At the DFT-PBEsol level, the (010) surface of Sc5ZrN6 (space group C2/m) (9.5 Å film) shows an electronic DOS in a window of about ±0.2 eV centered on the Fermi energy of 0.196 states/eV per atom.
At the DFT-PBEsol level, Zr4N5 (space group #87) shows an electronic DOS in a window of about ±0.2 eV centered on the Fermi energy of 0.187 states/eV per atom, a Hill-averaged shear modulus GH of 134.8 GPa, a VRH Young's modulus of 335.2 GPa, a C11 of 389.1 GPa, a C12 of 75.91 GPa and a C13 of 148.8 GPa.